{"formula": "In₃AsSb₂", "sg": "No. 115", "xc": "OFR2", "formation energy from the elements [eV/atom]": -0.2}
{"formula": "MoPt", "sg": "No. 51", "case": "ε_[001] = -0.5%, uniaxial", "xc": "HSE06 hybrid DFT", "lowest zone-center optical phonon frequency (negative if imaginary) [cm-1]": 101.0}
{"formula": "Tl4SbAsBi2", "sg": "I-4", "xc": "HSE06 hybrid DFT", "average volume per atom [Å3/atom]": 37}
{"formula": "TaNi₅", "sg": "No. 65", "xc": "EAM (force field)", "average volume per atom [Å3/atom]": 12}
{"formula": "ErAuCu₄", "sg": "No. 216", "case": "(001)-plane biaxial strain: +2.4%", "xc": "CHGNet 0.3.0 (machine-learned potential)", "average volume per atom [Å3/atom]": 15}
{"formula": "Na₄ZnSb₂", "sg": "No. 166", "xc": "DFT (PBEsol)", "remark": "doubtful", "one-third of the trace of the high-frequency dielectric tensor": 6.959, "long-wavelength index of refraction (isotropic average)": 2.638}
{"formula": "ZrV₂C", "sg": "No. 63", "xc": "HISS+SOC", "N(E) within ~0.2 eV of EF [states/eV per atom]": 0.474}
{"formula": "Cs₂KAg₃C₆", "sg": "No. 12", "xc": "r2SCAN+rVV10", "remark": "doubtful: it includes the strain energy of another functional's geometry", "formation energy from the elements [eV/atom]": 0.3}